Simulation summary

[r²SCAN] CuWO3F2 in P21/m, Ag substituting for Cu (AgCu), 1 out of 4: largest spin moment on one atom = 0.774 μB